Calculated properties

## 4H-carborundum, vacancy on the Si sublattice paired with a substitutional S impurity at the C site, hk pair with h on the C sublattice and k on the Si sublattice, net magnetic moment 2 μB when the charge is 0 and 1 μB when it is -1
DFT-r2SCAN results
remark: the spin is unsure; this method missed its lab check
E(0/1-) - E_VBM: 1.49 eV
E_CBM - E(0/1-): 1.12 eV

## β-gallium sesquioxide, O self-interstitial, total magnetic moment 0 μB for q = 0 and 1 μB for q = -1, metastable configuration at q = 0
HISS results
remark: one charge is never the lowest (negative U); this method missed its lab check
E(0/1-) - E_VBM: 4.32 eV
E_CBM - E(0/1-): 1.07 eV

## Al7BN8 [Cm, monoclinic], substitutional Re impurity at the Al site, ordered compound, not a random alloy, Wyckoff site 4b, 4 × N at d_avg = 1.90 Å
r2SCAN with HSE06 band edges results
remark: spin-orbit coupling matters here, and is left out; less sure for a partly filled d or f shell; the host's gap may be too narrow
E(2+/1+) - E_VBM: 2.51 eV
E_CBM - E(2+/1+): 2.58 eV
E(1+/0) - E_VBM: 3.17 eV
E_CBM - E(1+/0): 1.92 eV
E(0/1-) - E_VBM: 3.50 eV
E_CBM - E(0/1-): 1.58 eV

## interstitially incorporated Rh in amorphous Al2SiO5, mean of per-cell minimum-energy sites
PBEsol on r2SCAN geometries results
remark: not checked against measurements; a learned potential made the glass
E(3+/2+) - E_VBM: 0.19 eV
E(0/1-) - E_VBM: 2.27 eV